Crystal, Symmetry, Functional, Remark, Highest zone-center phonon frequency [cm-1]
MgRuGa2, "P21/c, monoclinic", PET-OMat-S (machine-learned potential), without LO-TO splitting, 273